## tetragonal Ag3 Au4 Pd1 (I4/mmm)
PBEsol results
enthalpy of formation: -0.08 eV/atom

## MoO3-II (P21/m), Au substituting for Mo, 1 in 8
r2SCAN+rVV10 results
net spin magnetization integrated over the cell: 1 μ_B
largest local spin magnetic moment μ_spin: 0.847 μ_B

## monoclinic Bi1 F5 Ni1 (C2/c)
PBEsol+U results
remark: not the ground state
computed maximum gap around the Fermi energy: 3.759 eV
computed occupied-unoccupied gap: 3.759 eV

## hexagonal Ga1 O3 V1 (P6₃/mmc), substitutional In impurity at the Ga site, sublattice concentration 1/8
r2SCAN results
net spin magnetization integrated over the cell: 16 μ_B
largest local spin magnetic moment μ_spin: 1.729 μ_B

## trigonal Ag1 Al3 Ni2 (P3m1), neutral Ni on the Ag site, 24-atom simulation cell, with respect to the elemental phases
SCAN results
remark: doubtful: it includes the strain energy of another functional's geometry
E_form: -0.02 eV

## triclinic As3 In4 K4 P1 (P1)
PBEsol results
remark: doubtful: it relaxed to a cell whose proportions differ from the given one's by over 8%
volume: 29.9 Å3/atom

## monoclinic mercury tungstate (C2/c), substitutional Zn impurity at the Hg site, sublattice concentration 1/4
r2SCAN results
energy of substitution: -1.95 eV

## rhombohedral Nb2 O8 Pb3 (R3̄m)
LDA results
remark: doubtful: it includes the strain energy of another functional's geometry
enthalpy of formation: -2.15 eV/atom

## tetragonal Hf1 Ru3 Sc2 (P4/mmm), neutral interstitial H, 24-atom simulation cell, with respect to the elemental phases
MS0 results
remark: doubtful: it includes the strain energy of another functional's geometry
E_form: -0.83 eV

## α-B (R-3m), (10-11) surface, 4.0 Å film
CHGNet 0.3.0 (machine-learned potential) results
specific surface energy: 1.40 J m-2

## rhombohedral In1 Sb1 Se2 (R3̄m), (101̄0) slab, 12.0 Å thick film
HSE12s results
E_vac − E_VBM: 4.63 eV

## Sr3P2 (P-3m1)
r2SCAN results
remark: doubtful: it relaxed to a cell whose proportions differ from the given one's by over 8%
computed maximum gap around the Fermi energy: 1.564 eV
computed occupied-unoccupied gap: 1.564 eV

## monoclinic Hg1 Mg1 S2 (Cm), substitutional Cu impurity at the Mg site (site 2 of 2), sublattice concentration 1/8
HSE06 results
energy of substitution: 3.23 eV

## orthorhombic Ca1 H4 Pt1 (Immm)
HSE06 results
a-axis length: 3.926 Å
cell length b: 4.820 Å
lattice parameter c: 6.929 Å
density: 6.059 g cm⁻³
mean distance to the closest neighbouring atom: 1.792 Å
minimum interatomic distance: 1.634 Å

## orthorhombic Ge3 La3 Pd1 (Imm2)
PET-OMat-S (machine-learned potential) results
lowest Γ-point phonon frequency excluding acoustic modes (imaginary reported as negative): 36.98 cm^-1

## tetragonal P3 Y2 Zr1 (I4/mmm)
PET-OMat-S (machine-learned potential) results
bulk modulus B0: 97 GPa

## Al2NP (R3m), (11-20) surface, 5.2 Å film
PBEsol results
computed band gap: 0.78 eV

## orthorhombic Ir2 Si1 (Pnma), (100) slab, 10.5 Å thick film
r2SCAN results
mean distance to the closest neighbouring atom: 2.405 Å
vertical distance between the film's topmost and bottommost nuclei: 9.463 Å
minimum interatomic distance: 2.306 Å

## trigonal Cd4 S1 Se3 (P3m1), substitutional Hg impurity at the Cd site (site 3 of 8), sublattice concentration 1/24
vdW-DF-cx results
remark: doubtful: it includes the strain energy of another functional's geometry
energy of substitution: 0.63 eV

## InNbO4 (P2/c), Sb substituting for In, 1 in 4
B3PW91 results
computed maximum gap around the Fermi energy: 3.040 eV
computed occupied-unoccupied gap: 3.040 eV

## rhombohedral Co3 Fe3 Ni1 (R3m), (112̄0) slab, 6.2 Å thick film
r2SCAN results
WF: 4.12 eV

## hexagonal In1 Mg7 (P6̄m2)
mBEEF results
remark: doubtful: it includes the strain energy of another functional's geometry
enthalpy of formation: -0.06 eV/atom

## Pt2NiAl4 (R-3m), (10-10) surface, 4.8 Å film
r2SCAN results
WF: 4.47 eV

## Lu3TeSe2H3 (R32)
HSE06 results
enthalpy of formation: -1.40 eV/atom